α-cristobalite SiO2(101) with 4.9 single silanols per nm², band of the O-H stretch of hydrogen-bonded OH bonded to Si (the higher in wavenumber of 2 such; one mode per cell) at the reacting site after the step O-H* + SiMe3(OMe) → O-SiMe2(OMe)* + CH4, 1.6 nm² cell
functional: rev-vdW-DF2
remark: the product may have lower forms
average length of the stretching bonds: 0.985 angstrom

amorphous InGaZnO4 with 6.9 OH per nm², band of the In-O stretch of OH bonded to Ga and In (mixed with the Ga-O stretch of OH bonded to Ga and In; one mode per cell) at the reacting site before the step O-H* + O-AlMe2* → (O)2AlMe* + CH4 (earlier: AlMe3 monomer binds at O-H and loses Me as CH4), 1.2 nm² cell
functional: rev-vdW-DF2
remark: one small patch, and a learned potential made the glass
average length of the stretching bonds: 2.114 angstrom

H2 adsorbed on Mo(321) precovered with 2.4 acac per nm², 1.67 nm² cell, acac: acetylacetonate
functional: r2SCAN+rVV10//rev-vdW-DF2
remark: the same calculation in rev-vdW-DF2 missed its lab check on clean surfaces; it may split as it lands
chemisorption or physisorption energy (negative if bound): -0.47 eV

amorphous HfO2 with 6.7 F per nm², O atom (bonded to Mo, and to Hf of the surface; one of 2 alike) of intact adsorbed MoO2Cl2, coverage 0.84 per nm²
functional: PBEsol ΔSCF on r2SCAN+rVV10 geometries
remark: not checked against measurements; one small patch, and a learned potential made the glass; the surface is metastable, as it has a lower form; at best metastable, as a reacted form is lower; less sure, as electrons probably drifted into a level that the hole pulls down
O 1s BE shift (reference: O attached to Mo in MoO2Cl2 vapor): -0.34 eV

a Ge dangling bond (backed by three Ge) near the interface of GeO2 on Ge(001), 0.9 Å into the Ge from interface 1, total charge 0, reaction: Ge-H → bare Ge + H in a nearby bond
functional: HISS + transition-state theory with a kT/h prefactor
remark: one path at one site in one model; not checked against measurements
log10 kf (kf in s⁻¹, ZPE-corrected) at 125 °C: -15.8
log10 kf (kf in s⁻¹, ZPE-corrected) at 400 °C: -3.8
log10(k_rev/s⁻¹) with zero-point energy correction at 125 °C: 2.8
log10(k_rev/s⁻¹) with zero-point energy correction at 400 °C: 7.2

the reaction Ir(C2H4)2(Cp)* → Ir(cyclo[CCHCHCHCH])(C2H4)2* + H* on Ir(211)
functional: r2SCAN+rVV10//rev-vdW-DF2
remark: this method puts whole depositions too far uphill; an adsorbate's ring lies on the surface, and has nearly left its metal
reaction energy at infinite separation of the adsorbed species: -0.85 eV

the aqueous equilibrium [Sb(HO2)(OH)5]⁻ ⇌ [Sb(O2)(OH)5]²⁻ + H⁺, ligand, in any protonation state: peroxide
functional: ωB97M-V/SMD//B3LYP-D4 with 12 explicit outer waters
remark: this method missed its lab check; the method's mean absolute error on like measurements is 1.6 log units
pKa (25 °C): 14.1
standard free energy of reaction (ΔG°_r, 25 °C): 80.4 kJ/mol

Si2N2O (disilicon dinitride oxide) [Cmc21, No. 36], vacancy–nitrogen defect pair (Va_{O}–N_{O}), in its lowest form at each charge
functional: HSE06
remark: the supercell may bias an open shell's anisotropy; a charge isn't stable at this strain; not checked against measurements
(0/-1) charge transition level above the VBM at +1.5% hydrostatic volume change: 2.070 eV
Fermi level above EV at which the stable charge state changes between 0 and -1, with +2% biaxial strain in the (001) plane: 2.036 eV
ε(0/-1) − E_VBM under [100] uniaxial stress at +1% strain: 2.018 eV

F_i in a-In-Ga-Zn-O (In:Ga:Zn = 3:2:1)
functional: HSE06
remark: a learned potential made the glass; not checked against measurements; a lower hop is often missed; one hop doesn't show how mobile it is
standard deviation over sites of the lowest single-hop barrier for F migration, charge -1: 0.33 eV

atomic hydrogen on the aluminum/rhodium-terminated RhAl(110) surface precovered with chlorine at 5.9 atoms/nm², 1.01 nm² cell
functional: r2SCAN+rVV10//rev-vdW-DF2
remark: the same calculation in rev-vdW-DF2 missed its lab check on clean surfaces
energy of formation from H2(g): -0.47 eV
change in E_ads with respect to the pristine surface (positive = less strongly bound): 0.14 eV

gas-phase protonolysis TS for WO2(CH3O)Cl + CH3OH → WO2(CH3O)2 + HCl, singlet path
functional: ωB97X-D3(BJ)
incipient H–Cl bond distance: 1.46 angstrom
Mayer bond order of the incipient H···Cl bond: 0.64

decomposition of adsorbed cyclic CH2CHCHCH2CHCHCHCH into adsorbed cyclic CCH2CHCHCHCHCH2CH plus adsorbed H on θ-CuAl2(101) with Al/Cu termination
functional: harmonic transition-state theory on r2SCAN+rVV10//rev-vdW-DF2
remark: the same calculation in rev-vdW-DF2 missed its lab check on barriers; the surface itself rearranges
200 °C forward rate constant, log10(k/s⁻¹): 2.5
300 °C forward rate constant, log10(k/s⁻¹): 4.3
400 °C forward rate constant, log10(k/s⁻¹): 5.6
base-10 logarithm of the per-site reverse rate constant in s⁻¹ at 300 °C and unit coverages: 2.4